At the r²SCAN level, Zr2AlSi2 in #15 shows an energy of formation of -0.8 eV/atom.
At the GGA-PBEsol level, Al2CO in #122 shows an energy of formation of -1.3 eV/atom.